| Crystal | Space group | Functional | Remark | Result |
|---|---|---|---|---|
| Tl3Pu2SbSe6 | C2/m, #12 | r²SCAN+rVV10 shifted to the HSE06 gap | - | n(589 nm) at 32° from the a axis 3.72; refractive index n for 589 nm light polarised at 13° to the c axis 3.81; RI at 589 nm (along b) 3.99 |
| Na3CeEr2S6 | C2/m, #12 | HSE06 hybrid DFT | 4f levels left out | theoretical minimum direct energy gap 2.96 eV |
| HfTi2Rh3 | P4/mmm | r2SCAN meta-GGA | - | shear elastic modulus 53.0 GPa; Young's modulus 146 GPa; Poisson ratio (ν) 0.38; calculated density 10.4 g/cm^3; hydrostatic bulk modulus 198 GPa; universal anisotropic index 0.25 |
| Na6ZnO4 | P63mc, #186 | r2SCAN meta-GGA | - | E above hull 0.0 meV/atom; cohesive energy 3.22 eV atom⁻¹; calculated density 3.11 g/cm^3 |